Ti₃Ca₂O₈ in R-3m, rhombohedral
functional: DFT-r2SCAN
formation energy: -3.4 eV/atom

Al₁₆Ir₇Mg₆ in Fm-3m, cubic
functional: DFT-r2SCAN
share of sunlight that a flat surface absorbs: 41 %
plasmonic quality −ε1/ε2 at 633 nm: 0.19
reflectance at 633 nm: 51 %
transmittance of daylight through a film 10 nm thick: 32 %
contrast of the reflectance between polarisations at 633 nm: 0 points
ratio of the second-greatest to the greatest of the three principal plasma energies: 1

PdCaAs in I4₁md, tetragonal, wavelength: 633, thickness: 10
functional: PBEsol, from the optical spectrum
plasma energy of the free electrons: 3.79 eV

BaZrAs₂O₈ in C2/m, monoclinic
functional: DFT-r2SCAN
volume: 16 Å³/atom

Cs2PdCl2F4 in I4/mmm
functional: DFT-r2SCAN
magnetic moment: 0.0 μB/atom

Zr2Ge2SbTe in P4mm
functional: DFT-r2SCAN
density: 7.43 g/cm³
energy above competing phases: 20 meV/atom
cohesive energy: 4.74 eV/atom
states at Fermi level: 0.28 per eV per atom

BiBaBS₄ in C2/m, monoclinic
functional: r2SCAN, averaged at 300 K
mean hole mass: 1.05 mₑ

Ag₂ThAs₂ in P-3m1, trigonal
functional: HSE06 with spin-orbit coupling
excess of the least direct gap over the band gap by HSE06 with spin-orbit coupling: 0.48 eV
narrowing of HSE06's band gap by spin-orbit coupling: 0.12 eV

M-TaYO₄
functional: r2SCAN, of the electrons alone, at long wavelengths
birefringence: 0.120
refractive index: 2.075

AuLaO₃ in Pnma, orthorhombic
functional: DFT-HSE06
calculated least direct gap: 2.70 eV

IrNaS₂ in P-3m1, trigonal
functional: Boltzmann equation in r2SCAN
share of the lattice thermal conductivity that is tunnelling between modes at 300 K by the Boltzmann equation in r2SCAN: 0.0 %
mean lattice thermal conductivity at 300 K by the Boltzmann equation in r2SCAN: 15.54 W/(m K)
ratio of the lattice thermal conductivity in r2SCAN at 300 K in the best direction to that in the worst: 8.4
lattice thermal conductivity in r2SCAN at 300 K in the worst direction: 2.61 W/(m K)
mean width of the phonons, as a share of their frequency, in r2SCAN at 300 K: 1.2 %

HfCs₂Cl₆ in P-3m1, trigonal
functional: r2SCAN+rVV10
magnetic moment: 0.0 μB/atom